r2SCAN+rVV10 shifted to the HSE06 gap run on RbCaCl3 (I4/mcm) finished: refractive index n (λ → ∞) = 1.63, ε_inf = 2.67, index of refraction at 589 nm = 1.65, long-wavelength refractive-index anisotropy = 0.006, birefringence value (Δn) at λ = 589 nm = 0.006, Abbe coefficient = 47
r2SCAN run on trigonal In2ZrF6 (P-3m1, no. 164) finished: bulk modulus B = 12 GPa
r2SCAN run on monoclinic SnW2O8 (P2/c, no. 13) finished: modulus of rigidity = 59.7 GPa, elastic modulus = 153 GPa, Poisson's ratio ν = 0.28, calculated density = 7.54 g/cm3, bulk modulus B = 117 GPa, universal anisotropy index (5G_V/GR + KV/KR − 6) = 0.10
r2SCAN+rVV10 run on orthorhombic LiAg5Br2Cl4 (Amm2, no. 38) finished: EFG tensor eigenvalue Vzz for Li = -0.031 ×10²¹ V/m², η of the EFG at Li = 0.25, size of the Li NMR quadrupolar coupling CQ = 0.030 MHz, highest pure quadrupole resonance frequency of lithium = 0.015 MHz, EFG tensor eigenvalue Vzz for Br = -14.1 ×10²¹ V/m², η of the EFG at Br = 0.57
r2SCAN run on rhombohedral CaGeSi (R-3m, no. 166) finished: optical absorption per unit volume of a small spherical particle in water between 400 and 700 nm = 7.2 μm²/μm³, optical absorption per unit volume of a small spherical particle in water between 700 and 1350 nm = 1.5 μm²/μm³
r2SCAN+rVV10 run on monoclinic CsInPuSe3 (P2_1/m, no. 11) finished: abs(m_spin) on Pu (SOC) = 4.41 μ_B, net spin moment μS from a spin-orbit calculation = 4.48 μB per formula unit
r2SCAN+rVV10 run on monoclinic ZnPSeS2 (C2/m, no. 12) finished: dE_g/dP = 55.1 meV/GPa, theoretical band gap volume deformation potential = -1.44 eV, theoretical aV (lowest direct gap) = 1.14 eV, bulk modulus B = 26.1 GPa
r2SCAN run on tetragonal YW2Si2C (P4/mmm, no. 123) finished: (ρλ)_max (worst transport axis) = 18.6 ×10⁻¹⁶ Ω m²